Crystal	Symmetry	System	Theory	Remark	Result
MgSiO3 in non-crystalline form	-	one Ar atom, at one cell's lowest site, centred 2.27 Å from the nearest atom of the undisturbed glass, closest contact Ar to O 2.66 Å	r2SCAN+rVV10	not checked against measurements; a learned potential made the glass	solution energy (from the free gas, negative if bound) 0.69 eV; zero-point correction to the solution energy 0.03 eV
amorphous InGaZnO4 slab bearing 6.9 OH per square nanometer of surface	-	band of the O-H stretch of hydrogen-bonded OH bonded to Ga and In (one mode per cell) at the reacting site after the step O-H* + TiCl4 → O-TiCl3* + HCl, 1.2 nm² cell	rev-vdW-DF2	such values missed their lab check in r2SCAN+rVV10; one small patch, and a learned potential made the glass; the product may have lower forms	harmonic wavenumber 3444 cm-1
palladium monosilicide (PdSi)	Pnma	free-standing (001) slab, 1.23 nm thick,, 16 atomic layers, both faces Si-terminated and cut 0.73 Å above the next Pd layer, 300 K, current along [100]	DFT-r2SCAN	not checked against measurements	ballistic conductance per width 6.27 G₀/nm; ballistic conductance per cross-sectional area 0.396 ×10¹⁵ S/m²; ratio to the bulk's ballistic conductance per area 0.654; ratio to the bulk's conductivity (at the same constant relaxation time) 0.393
rearranged NH2/NH-functionalized a-Si3N4 surface	-	one impact of a neutral 25 eV Cl atom, incident along the normal, on a line that passes 1.12 Å from N 4.2 Å below the top and 0.41 Å from Si 5.2 Å below the top, slab at 0 K, at the moment of the greatest force on the projectile	DFT-r2SCAN	not checked against measurements; one trajectory, not a mean; a learned potential made the glass	potential energy (relative to the slab at rest and the projectile far away) 10.88 eV
wurtzite AlN alloyed with Sr and Si at 4.17% and 4.17% of the cation sites, respectively	-	stress-free, one quasi-random Al44Sr2Si2N48 cell, uniform polarization reversal through the layered hexagonal structure	r2SCAN+rVV10	this method missed its lab check; real films switch at far lower fields	intrinsic coercive field from the path's steepest slope (forward) 35.7 MV/cm; intrinsic coercive field from the path's steepest slope (backward) 36.5 MV/cm
oxidation of the In–As bond in InAs (modeled as the cluster In(OH)2(H2O)-AsH2) by H2O2 together with H3O⁺ in water	-	3 further explicit waters, etchant at 1 mol/L, its parts already together, multistep oxidation	PBE0-D3(BJ)/SMD//B3LYP-D4	this method missed its lab check; the change with temperature is unreliable; B3LYP-D4 and ωB97M-V disagree, so the saddle may be misplaced; the metal has fewer neighbors than in many solids, so may react far more easily than its film; the metal may hold too few waters; ωB97M-V's barriers on metals are below measured ones	log10 of the Eyring rate per bond in s⁻¹ (80 °C, 1 mol/L of preassociated etchant) -0.1
4H-silicon carbide	-	F-C pair (F_C–C_Si), 4H polytype, charge 0, spin 1/2, on the hexagonal site of Si and the quasi-cubic site of C, about Cs symmetry, nucleus: Si with 4 C at 1.88 to 1.91 Å, 2.8 Å from the atom with the most spin, mean of 2 alike	DD-PBE0 on HSE06 geometries	-	net spin on the atom (in its Voronoi cell) 0.013 electrons
interfacial Ge dangling bond (Si₂Ge back-bonds) at SiO2 on unstrained Si0.75Ge0.25(001)	-	1.4 Å into the Si0.75Ge0.25 from interface 1, total charge 0, reaction: Ge• + H2O → Ge-OH + H	r2SCAN + transition-state theory with a kT/h prefactor	one path at one site in one model; the released atom ends up bonded, not free; more than one step, with one saddle converged; the products have a lower arrangement; not checked against measurements	log10 of the zero-point-corrected reverse rate per second (at 125 °C) 3.5; log10 of the zero-point-corrected reverse rate per second (at 400 °C) 7.5
2×1-reconstructed Ge(001), otherwise H-terminated	-	reaction F* + H* → HF(g) (recombinative desorption) at facing atoms of two dimer rows (Ge-F and Sn-H), 2.56 nm² cell	RPBE//r2SCAN+rVV10	not checked against measurements; a state with two lone dangling bonds may have a lower, spin-polarized form	reaction energy (to the separated products) 1.33 eV; reaction energy (to the adsorbed products, before desorption) 1.03 eV; desorption energy of the gaseous product 0.30 eV
LiF(100) slab	-	reaction Li(acnac)* → Li vacancy + Li(acnac)(g) (acnac = 4-iminopent-2-en-2-olate) at a top Li atom (originally bonded to 5 F), 1.18 nm² cell	HSE06-D3(BJ)//r2SCAN+rVV10	not checked against measurements	desorption energy of the etch product 2.66 eV
second intermediate in the aqueous cleavage of the Si-Si bond of Si(OH)3-Si(SiH3)(GeH3)2 (a cluster model of SiGe) by water	-	3 further explicit waters, in pure water, associative path; at this point: with the bond broken and a new group on the center	B3LYP-D4/C-PCM	-	Si-Si distance (bond to the leaving group) 4.334 Å
scission of surface-bound CH3N(CH)CH into surface-bound CH3NCH and CH on Pt(111)	-	-	RPBE//rev-vdW-DF2	not checked against measurements	reaction energy (each species adsorbed separately) -0.37 eV
N2H4* dissociation to 2 NH2* on the Mo(321) surface covered with 9.0 CO per nm²	-	1.11 nm² cell	optB88-vdW//rev-vdW-DF2	the same calculation in rev-vdW-DF2 missed its lab check on clean surfaces' barriers; the layer has a lower arrangement that the search missed; counts from the reactant's rearranged layer; the search may have missed a lower arrangement of the layer; any barrier to entering the layer is left out	energy of the transition state relative to the gas-phase reactant -1.97 eV
pristine Ta(110)	-	surface Ta atom (bonded to 10 Ta, and to 2 O of the adsorbate; level with the adsorbate-free surface's top heavy atom) beside intact adsorbed hexafluoroacetylacetone (enol), coverage 0.81 per nm²	PBEsol ΔSCF on r2SCAN+rVV10 geometries	its lab check passed, but had no case like this	core-level Ta 4f7/2 binding energy (from the Fermi level, calibrated to one measured line) 22.29 eV; core-level Ta 4f7/2 binding-energy shift (relative to the substrate's own line) 0.72 eV
cyclo-CCHCHCHCHCH_ads at the Ir(100) surface	-	-	rev-vdW-DF2	-	net Bader charge on the adsorbate -0.21 e; work function change on adsorption (one adsorbate per 1.19 nm²) -0.98 eV; highest harmonic wavenumber of the adsorbate 3077 cm-1
a-HfO2/a-InGa3Zn2O8 stack	-	model's 4 O atoms bonded to three Hf and one Zn in the amorphous HfO2 in a stack	PBEsol on HSE06 geometries	atoms' shifts narrowly missed their lab check; one small model of the interface	mean initial-state O 1s binding-energy shift (relative to the mean line inside the amorphous HfO2) 0.30 eV; lowest initial-state O 1s binding-energy shift (relative to the mean line inside the amorphous HfO2) 0.21 eV; highest initial-state O 1s binding-energy shift (relative to the mean line inside the amorphous HfO2) 0.44 eV
wurtzite ZnO(0001) sandwiched between short-circuited Re(0001) electrodes	-	8 cation planes thick, hcp Re strained to fit the film, single domain, planes counted from the interface that the polarization points away from	r2SCAN+rVV10	not checked against measurements; an interface reacted	mean cation Bader charge in cation plane 7 1.26 e; mean cation Bader charge in cation plane 8 1.01 e
GeO2 on Ge(001)	-	O vacancy (charge 0; 0.9 Å into the Ge from the interface; nearest its centre are Ge at 1.4 Å, Ge at 1.6 Å and O at 2.2 Å) in a stack	PBEsol on HSE06 geometries	atoms' shifts narrowly missed their lab check; one small model of the interface	initial-state Ge 2p binding-energy shift caused by the defect (one atom 4.2 Å from the defect's centre) 0.05 eV; initial-state Ge 2p binding-energy shift caused by the defect (one atom 4.3 Å from the defect's centre) 0.01 eV
P2O5-SiO2 glass with an atomic ratio Si:P of 8:1 (model composition Si32P4O74)	-	reaction P-O + CH3OH → P-OCH3 + H-O of one molecule with one P-O bond, at one 1.58 Å bond picked as typical, with the attacked P bonded to 4 O, and the leaving O to 2 P at an angle of 132° to the bond	r2SCAN+rVV10	not checked against measurements; the glass is a bond-switching model	energy of the molecule beside the bond before it reacts (relative to the free gas and the empty glass) -0.38 eV
α-quartz germanium dioxide	-	Y-Al pair (Y_Ge–Al_Ge), charge -1, spin 1/2, about C1 symmetry, nucleus: O with 1 Ge at 1.71 Å and 1 Al at 1.72 Å, 2.62 Å from the atom with the most spin	DD-PBE0 on HSE06 geometries	-	isotropic ¹⁷O hyperfine coupling a -9.71 MHz; axial ¹⁷O hyperfine coupling b (A∥ = a + 2b) -8.37 MHz; quadrupole coupling eQVzz/h of ¹⁷O -5.72 MHz; net spin on the atom (in its Voronoi cell) 0.044 electrons
bare Cu(100) surface	-	reaction N2H4 → NH2* + NH2* (dissociative adsorption), 1.01 nm² cell	rev-vdW-DF2//r2SCAN+rVV10	r2SCAN+rVV10 missed its lab check on barriers	activation barrier (from the adsorbed state) 0.80 eV; transition-state energy (relative to the separated reactants) -0.18 eV; reverse barrier 2.14 eV
amorphous multicomponent oxide with In, Ga and Zn cations in a mole ratio of 1:1:2	-	Zn atom (neighbours O at 1.96 and 2.01 Å; H at 1.63 Å; nearest metal Zn at 2.64 Å; 1.63 Å from the defect) at an O vacancy with one H 2.1 Å away (charge 0; as H on metal; the missing O was bonded to 1 In, 1 Ga and 2 Zn; the metals nearest to the vacant site are Zn at 1.6 Å, Zn at 1.9 Å, In at 2.2 Å, Ga at 3.0 Å and Ga at 3.5 Å)	HSE06 on r2SCAN geometries	a learned potential made the glass; it may ionize in a larger cell; this form is never the stable one in HSE06	net s spin on the atom (in its PAW sphere) 0.042 electrons; net p spin on the atom (in its PAW sphere) 0.066 electrons; net d spin on the atom (in its PAW sphere) 0.007 electrons
interstitial O near the interface of Al2O3 on Si(001)	-	0.6 Å into the Si from interface 2, the lower (001) face of Si against Al2O3, bonded to 2 Si at charge 0, bonded to 2 Al at charge -2	DFT-HSE06	one site in one model; shallow levels aren't counted	stable charge across the gap of Si 0.00 e
HfSiO4	I41/amd	Sn on Hf's site, charge -1, spin 1/2, about D2d symmetry, nucleus: O with 1 Si at 1.62 Å and 2 Hf at 2.08 to 2.32 Å, 4.59 Å from the atom with the most spin, mean of 4 alike	r2SCAN on HSE06 geometries	this charge is never the stable one	quadrupole coupling eQVzz/h of ¹⁷O -2.68 MHz; net spin on the atom (in its Voronoi cell) 0.009 electrons